rev-vdW-DF2 predicts that CH3CH2I on CH2CHCH2-precovered Mo(110) (2.7 CH2CHCH2/nm²) (lateral cell area: 1.12 nm²) has a shortest adsorbate-to-substrate I–Mo bond distance of 2.82 Å, a maximum C–H bond distance in the adsorbate of 1.11 Å, a C–C bond distance in the adsorbate of 1.50 Å and an intra-adsorbate C–I bond length of 2.42 Å.